Ba$_4$Sb$_3$ (space group No. 220) | MACE-MPA-0 (machine-learned potential) | volume: 43.5 Å³/atom
AlHfGeN (space group No. 187), under 1.5 GPa | DFT (LDA) | volume: 17.1 Å³/atom